Computed values

## orthorhombic LaBi₂ (space group Cmce, no. 64)
SevenNet-l3i5 (machine-learned potential) results
energy of formation: -0.73 eV per atom

## orthorhombic Zr₆AlCrO₂ (space group Amm2, no. 38), at 8 GPa
r²SCAN results
longest distance from Zr to its first shell of neighbours: 2.324 Å
change in volume: -4.865 %

## orthorhombic Ta₃B₄ (space group Immm, no. 71), -1.2% biaxial strain in the (001) plane
SCAN+rVV10 results
density of states within about 0.2 eV of the Fermi level: 0.242 states/eV per atom
energy relative to the unstrained cell: 6.237 meV/atom
mean in-plane stress, positive in tension: -8.118 GPa

## GeBiSbTe4, sheet
SCAN+rVV10 results
remark: doubtful: it includes the strain energy of another functional's geometry
energy of formation: -0.04 eV per atom

## HfMoCN (space group P3m1)
r²SCAN results
volume: 11.4 Å³ per atom

## Fe-langasite Sr₃Fe₃Si₂NbO₁₄, spins parallel
PBEsol+U results
volume: 13.3 Å³ per atom

## monoclinic ScBiSe₃ (space group P2₁/m, no. 11)
SevenNet-l3i5 (machine-learned potential) results
lowest optical phonon at the zone centre (negative if imaginary): 35.69 cm⁻¹

## hexagonal Zr₆GeSb₂ (space group P-62m, no. 189), P-62m order with 42% unlike pairs
r²SCAN results
density: 7.225 g/cm³
mean distance to the nearest neighbour: 2.877 Å
lattice constant a: 7.571 Å
lattice constant c: 7.996 Å

## tetragonal RbLiZnTe₂ (space group I-4m2, no. 119)
PET-OMAD-S (machine-learned potential) results
lowest optical phonon at the zone centre (negative if imaginary): 59.42 cm⁻¹

## monoclinic FeCoPd₄Ni₁₀ (space group C2/m, no. 12), +1% uniaxial strain along [010], other dimensions held
GGA-PBEsol results
mean distance to the nearest neighbour: 2.465 Å
shortest distance from Ni to its first shell of neighbours: 2.435 Å
longest distance from Ni to its first shell of neighbours: 2.634 Å

## tetragonal Ag₂AlGaSe₄ (space group I-4, no. 82)
GGA-PBEsol results
volume: 24.2 Å³ per atom

## orthorhombic SO₂Cl₂ (space group Fdd2, no. 43)
r2SCAN+D3(BJ) results
remark: doubtful: it relaxed to a cell whose proportions differ from the given one's by over 8%
volume: 20.7 Å³ per atom

## orthorhombic KAgO₂ (space group Pmmm, no. 47), -2% biaxial strain in the (001) plane
r²SCAN results
mean electron mass: 0.75 electron masses

## tetragonal Ti₅WRu₄ (space group P4/mmm, no. 123)
r²SCAN results
calculated band gap: 0.00 eV

## rhombohedral MgFeSn₂O₆ (space group R3, no. 146)
r²SCAN results
lattice constant a: 5.296 Å
lattice constant c: 14.15 Å
density: 5.996 g/cm³
mean distance to the nearest neighbour: 2.046 Å

## trigonal Hf₃Ta₂SbN₆ (space group P3m1, no. 156), on the lattice of Hf3Ta2WN6
r²SCAN results
density of states within about 0.4 eV of the Fermi level: 0.188 states/eV per atom

## cubic HgF (space group Fm-3m, no. 225)
r2SCAN+D3(BJ) results
calculated band gap: 0.00 eV

## rhombohedral BaCoS₂O₈ (space group R-3, no. 148)
GGA-PBEsol results
largest spin moment on one atom: 2.623 μB

## orthorhombic CuTe₅ (space group Cmmm, no. 65)
DFT-LDA results
density of states within about 0.2 eV of the Fermi level: 0.358 states/eV per atom

## Cs2Sr2PAs (space group P4mm)
PET-OMAD-S (machine-learned potential) results
remark: without LO-TO splitting
top optical phonon: 189 cm⁻¹

## monoclinic AuBr₃ (space group P2₁/c, no. 14)
RS-DDH results
calculated smallest direct gap: 1.556 eV

## cubic CO₂ (space group Pa-3, no. 205)
GGA-PBEsol results
remark: doubtful: it includes the strain energy of another functional's geometry
energy of formation: -1.32 eV per atom

## trigonal RbMgBiCl₆ (space group P312, no. 149), at 3 GPa
HSE06+BSE results
median energy of the optical transitions: 8.040 eV

## Hf2Co3Ni4 (space group C2/m), -0.8% biaxial strain in the (010) plane
r²SCAN results
net moment: 0.48 μB per atom

## hexagonal Kr (space group P6₃/mmc, no. 194)
rev-vdW-DF2 results
remark: doubtful: two programs disagree under rev-vdW-DF2
volume: 45.5 Å³ per atom

## orthorhombic ordered Ta₀.₂₅Nb₀.₇₅Pt₂ (space group Immm, no. 71)
HSE results
volume: 16.1 Å³ per atom

## tetragonal Ba₂Cu₂BiSb (space group P-4m2, no. 115)
HSE results
lowest optical phonon at the zone centre (negative if imaginary): -39.43 cm⁻¹

## orthorhombic Ta₃CdN (space group Cmcm, no. 63)
GGA-PBEsol results
remark: without LO-TO splitting
top optical phonon: 696 cm⁻¹

## monoclinic Ca₂BiNbO₆ (space group C2/m, no. 12)
GGA-PBEsol results
hole mass (harmonic mean over directions): 0.527 m_e
shear modulus (Hill average): 54.94 GPa
Young's modulus (Hill average): 145.7 GPa
Poisson's ratio (Hill average): 0.326
longitudinal speed of sound in a polycrystal: 6.074 km/s

## CrPt6Sb (space group P4/mmm)
DFT-LDA results
density of states within about 0.2 eV of the Fermi level: 1.069 states/eV per atom
spin polarisation near the Fermi level: 56.37 %
largest spin moment on one atom: 2.799 μB

## monoclinic Cu₂InGa₄ (space group C2/m, no. 12), +3% biaxial strain in the (100) plane
r²SCAN results
lattice constant a: 8.067 Å
lattice constant b: 5.260 Å
lattice constant c: 6.313 Å
density: 6.941 g/cm³
mean distance to the nearest neighbour: 2.546 Å
shortest distance from Ga to its first shell of neighbours: 2.480 Å

## Hf2Co (space group I4/mcm), on the lattice of Ta2Co
HSE12+SOC results
density of states within about 0.2 eV of the Fermi level: 0.768 states/eV per atom